Computed values

r²SCAN+rVV10 predicts that Ca₃InSb₃ in Pnma has a hole effective mass along [001] of 0.19 m_e, a hole effective mass along a of 0.47 m_e and a hole effective mass along the b axis of 0.49 m_e.